DFT results

When PdCaGeSi2 (I4mm, tetragonal) is calculated with DFT-r2SCAN (remark: without LO-TO splitting), the highest zone-center phonon is 323 cm⁻¹. We ran HSEsol on Ta2Ge (I4/mmm, tetragonal) and found that its density of states within about 0.2 eV of the Fermi level is 0.294 states/eV per atom and its mean Fermi velocity is 7.452 10⁵ m/s. When MoSnS3Se (C2/m) is calculated with DFT-r2SCAN, the mean distance from the Mo site to its 6 nearest neighbours is 2.464 Å. When In3AuBa (I4mm, tetragonal) (+2% biaxial strain in the (110) plane) is calculated with DFT-PBEsol, the calculated band gap is 0.00 eV. We ran DFT-PBEsol on Co2Fe3 (C2/m) (remark: without LO-TO splitting) and found that its highest zone-center phonon is 307 cm⁻¹. We ran mBEEF on Al2Ti (Cmmm, orthorhombic) and found that its density of states within about 0.2 eV of the Fermi level is 0.400 states/eV per atom. When Hg3BeS4 (I-42m, tetragonal) (+1% biaxial strain in the (001) plane, other dimensions held) is calculated with DFT-PBEsol (remark: doubtful: two programs disagree under PBEsol), the energy relative to the unstrained cell is 1.959 meV/atom. When Mg6GeO8 (Fm-3m, cubic) (at 12 GPa) is calculated with G0W0+BSE, the refractive index at 589 nm with excitons is 1.724. When NbNaS2 (P-6m2, hexagonal) is calculated with DFT-r2SCAN, the calculated smallest direct gap is 1.553 eV. We ran HSE06+D3(BJ) on SnVS2Se2 (P-3m1, trigonal) and found that its shear modulus (Hill average) is 20.99 GPa, its Young's modulus (Hill average) is 55.18 GPa, its elastic constant C11 is 119.2 GPa, its elastic constant C12 is 68.79 GPa, its elastic constant C13 is 24.69 GPa and its elastic constant C33 is 46.27 GPa. We ran r2SCAN-L on PtWTa6 (I4/mmm, tetragonal) and found that its formation energy is -0.19 eV per atom. When AgPtSc2 (P4/mmm, tetragonal) is calculated with SCAN, the mean Fermi velocity is 6.309 10⁵ m/s. When GaAl2Zr (P4/mmm, tetragonal) (on the lattice of ZrZn2Ga) is calculated with DFT-PBEsol, the resistivity times mean free path, ρλ (in the basal plane) is 9.740 10⁻¹⁶ Ω m² and the resistivity times mean free path, ρλ (along c) is 8.196 10⁻¹⁶ Ω m². We ran DFT-HSE06 on BaAuNaTeSe (P2, monoclinic) (-2.4% uniaxial strain along [010]) and found that its calculated smallest direct gap is 3.072 eV. When BiCu2Tl (Pmmn, orthorhombic) is calculated with DFT-HSE06, the volume is 21.0 Å³ per atom. We ran rVV10 on CdSbO2F (P2_1/m, monoclinic) (+1% biaxial strain in the (100) plane) and found that its calculated smallest direct gap is 2.087 eV. When RhLaF6 (R-3, rhombohedral) is calculated with SevenNet-0 (machine-learned potential), the elastic constant C44 is 21.11 GPa, the Poisson's ratio (Hill average) is 0.159, the longitudinal speed of sound in a polycrystal is 2.662 km/s, the transverse speed of sound in a polycrystal is 1.695 km/s and the elastic Debye temperature is 216.4 K. When ZrSi3C4 (P-4m2, tetragonal) is calculated with DFT-PBEsol, the lowest optical phonon at the zone centre (negative if imaginary) is 125.3 cm⁻¹. We ran DFT-PBEsol on ordered Ta3Al0.5Ga0.5 (Pm-3, cubic) and found that its density of states within about 0.2 eV of the Fermi level is 1.298 states/eV per atom. When TlInS2 (I4/mcm, tetragonal) is calculated with DFT-HSE06, the density of states within about 0.2 eV of the Fermi level is 0.120 states/eV per atom. We ran DFT-r2SCAN on ZnCdSSe (Cm) (-0.5% biaxial strain in the (001) plane) and found that its volume is 23.9 Å³ per atom. We ran SCAN on ordered Sn0.375Si0.125Ge0.5 (Cm, monoclinic) (at 1.5 GPa) and found that its density of states within about 0.2 eV of the Fermi level is 0.085 states/eV per atom. We ran DFT-HSE06 on CuNiRh (P4mm, tetragonal) and found that its density of states within about 0.2 eV of the Fermi level is 0.407 states/eV per atom, its spin polarisation near the Fermi level is -43.46 % and its largest spin moment on one atom is 1.242 μB. When InN (-0.8% uniaxial strain along [11-20]) is calculated with DFT-PBEsol, the energy relative to the unstrained cell is 0.508 meV/atom and the uniaxial stress, positive in tension is -1.197 GPa.